1. orthorhombic Ca-Ru-Ga compound CaRu₂Ga₃ (Cmcm, #63): PET-OMAD-S (machine-learned potential) lowest zone-centre optic mode frequency (negative when imaginary) -41.30 cm-1
2. Fe2Al (I4/mmm): PET-OMat-S (machine-learned potential) lowest zone-centre optic mode frequency (negative when imaginary) 232.8 cm-1
3. trigonal Pt-Pd compound Pt₇Pd₂ (P3̄1m, #162): EAM (force field) lowest zone-centre optic mode frequency (negative when imaginary) 64.50 cm-1
4. K4AgCl5 (I4): PET-MAD-S 1.6 (machine-learned potential) lowest zone-centre optic mode frequency (negative when imaginary) 51.87 cm-1
5. cubic Ti-Pt-Cu-Al compound TiPtCuAl (F4̄3m, #216): PBEsol lowest zone-centre optic mode frequency (negative when imaginary) 95.28 cm-1
6. trigonal BaScIrO₆ (barium scandium iridium oxide) (P312, #149): SevenNet-l3i5 (machine-learned potential) lowest zone-centre optic mode frequency (negative when imaginary) 75.83 cm-1
7. hexagonal Ba-Pt-Zn compound Ba₂Pt₃Zn₆ (P6̄2m, #189): PBEsol lowest zone-centre optic mode frequency (negative when imaginary) 55.48 cm-1
8. cubic In-Sn-Bi compound InSnBi (F4̄3m, #216): PBEsol lowest zone-centre optic mode frequency (negative when imaginary) 69.54 cm-1
9. monoclinic Cd₂Zn₃SSe₄ (C2, #5): PBEsol lowest zone-centre optic mode frequency (negative when imaginary) 57.29 cm-1
10. tetragonal Pd-Cu-Zn-Al compound PdCuZnAl (P4mm, #99): MACE-MPA-0 (machine-learned potential) lowest zone-centre optic mode frequency (negative when imaginary) 106.0 cm-1
11. tetragonal La-Pd-Zn compound La₄PdZn (P4/mcc, #124): PET-OMAD-S (machine-learned potential) lowest zone-centre optic mode frequency (negative when imaginary) 15.30 cm-1
12. monoclinic CaPS₃ (C2/m, #12): PET-MAD-S 1.6+D3(BJ) (machine-learned potential) lowest zone-centre optic mode frequency (negative when imaginary) -35.95 cm-1
13. trigonal LaZrSbO₆ (P312, #149): PBEsol lowest zone-centre optic mode frequency (negative when imaginary) 90.54 cm-1
14. monoclinic Co-Pd-Ni compound Co₂PdNi₆ (C2/m, #12): EAM (force field) lowest zone-centre optic mode frequency (negative when imaginary) 103.5 cm-1
15. tetragonal MgHgTe₂ (magnesium mercury telluride) (I4̄2d, #122): PBEsol lowest zone-centre optic mode frequency (negative when imaginary) 25.54 cm-1
16. orthorhombic Ti-Pt compound TiPt₂ (Immm, #71): MEAM (force field) lowest zone-centre optic mode frequency (negative when imaginary) 110.2 cm-1
17. tetragonal Cd₄AsSe₂I (I4̄2m, #121): PET-OMat-S+D3(BJ) (machine-learned potential) lowest zone-centre optic mode frequency (negative when imaginary) 29.02 cm-1
18. Sc4Zn3Si (R-3m): PBEsol lowest zone-centre optic mode frequency (negative when imaginary) 94.68 cm-1
19. tetragonal Cu₂CrSe₄ (copper chromium selenide) (P4̄2m, #111): rev-vdW-DF2 lowest zone-centre optic mode frequency (negative when imaginary) 68.19 cm-1
20. ZrNb3CN3 (P3m1): PBEsol lowest zone-centre optic mode frequency (negative when imaginary) 110.7 cm-1
21. orthorhombic Sr-Mg-Pd compound SrMgPd (Pnma, #62): PBEsol lowest zone-centre optic mode frequency (negative when imaginary) 62.90 cm-1
22. hexagonal TiCrAlC (titanium chromium aluminum carbide) (P6̄m2, #187): MACE-MPA-0 (machine-learned potential) lowest zone-centre optic mode frequency (negative when imaginary) 97.25 cm-1
23. monoclinic Sc₅HfN₆ (scandium hafnium nitride) (C2/m, #12): PBEsol lowest zone-centre optic mode frequency (negative when imaginary) 174.9 cm-1
24. tetragonal La₂PdO₂ (lanthanum palladium oxide) (I4/mmm, #139): MACE-MPA-0 (machine-learned potential) lowest zone-centre optic mode frequency (negative when imaginary) 67.64 cm-1
25. cubic Hf-Rh-Pd-Sn compound HfRhPdSn (F4̄3m, #216): PBEsol lowest zone-centre optic mode frequency (negative when imaginary) 67.54 cm-1
26. monoclinic Mg-Ni-In compound MgNi₆In₅ (C2/m, #12): SevenNet-l3i5 (machine-learned potential) lowest zone-centre optic mode frequency (negative when imaginary) 30.21 cm-1
27. hexagonal Nb-Au-Al compound NbAuAl (P6₃/mmc, #194): PBEsol lowest zone-centre optic mode frequency (negative when imaginary) 70.70 cm-1
28. tetragonal TaNbC₂ (tantalum niobium carbide) (I4₁/amd, #141): PET-OMAD-S (machine-learned potential) lowest zone-centre optic mode frequency (negative when imaginary) 78.88 cm-1
29. MgScZnIn (F-43m): PET-OMat-S (machine-learned potential) lowest zone-centre optic mode frequency (negative when imaginary) 106.2 cm-1
30. YSc4Hf (Amm2): SevenNet-l3i5 (machine-learned potential) lowest zone-centre optic mode frequency (negative when imaginary) 64.47 cm-1
31. hexagonal Ta₂WN₃ (tantalum tungsten nitride) (P6̄m2, #187): PET-OMat-S (machine-learned potential) lowest zone-centre optic mode frequency (negative when imaginary) 104.2 cm-1
32. rhombohedral Ta-Al compound Ta₆Al₇ (R3̄m, #166): EAM (force field) lowest zone-centre optic mode frequency (negative when imaginary) 52.60 cm-1